Computed values

- Ag2 Ba1 Se4 Si1 (100) surface (I-42m), slab: large: the study of adsorption in HSE06+D4 (starting from r²SCAN's structures) ΔE_ads(CO) at the HSE06-D4 level -0.40 eV